| Crystal | Case | Theory | d_min(Co–Co) [Å] | Maximum Co–Co bond length [Å] | Co(surface)-C(adsorbate) bond distance [Å] |
|---|---|---|---|---|---|
| bare Co(0001) | surface Co atom (bonded to 9 Co, and to C of the adsorbate; 0.2 Å above the adsorbate-free surface's top heavy atom; one of 3 alike) beside intact adsorbed tricarbonyl(1,3-cyclohexadiene)ruthenium, coverage 1.19 per nm² | r2SCAN+rVV10 | 2.38 | 2.55 | 1.93 |